Calculated properties

tetragonal Ga3N2P (space group I-4m2, tetragonal) by PBEsol -> calculated VBM–CBM gap 0.00 eV
orthorhombic BiLi2Cs (space group Pmmn, orthorhombic) by DD-r2SCANH+SOC -> calculated VBM–CBM gap 1.03 eV
tetragonal CuPt2W (space group P4/mmm, tetragonal) by HSE06 -> calculated VBM–CBM gap 0.00 eV
CaY2InC (space group P4/mmm) by r2SCAN -> calculated VBM–CBM gap 0.00 eV
tetragonal HfAs (space group P4/nmm, tetragonal) by r2SCAN (remark: doubtful) -> calculated VBM–CBM gap 0.00 eV
cubic PtCoGe (space group F-43m, cubic) by AM05+SOC -> calculated VBM–CBM gap 0.00 eV
stannite copper cadmium germanium selenide (space group I-42m, tetragonal) by PBEsol+D3(BJ) -> calculated VBM–CBM gap 0.00 eV [observed: band gap 1.2 eV (α, stannite type)]
monoclinic Al2Cu2S3Te (space group C2, monoclinic), +2.25% equibiaxial strain in (100), other strain components zero by HSE06 -> calculated VBM–CBM gap 2.31 eV
orthorhombic PtIrLa (space group Imma, orthorhombic), lattice fixed to that of LaIrNi by r2SCAN -> calculated VBM–CBM gap 0.00 eV
cubic ordered Ge0.5Si2.5N4 (space group F-43m, cubic), at p = 4 GPa by GW (G0W0@r2SCAN) -> calculated VBM–CBM gap 5.19 eV
orthorhombic CdK2Te2 (space group Ibam, orthorhombic) by HSE06 -> calculated VBM–CBM gap 2.67 eV
tetragonal Sr2GeAl7 (space group P-4m2, tetragonal) by HSE06 -> calculated VBM–CBM gap 0.00 eV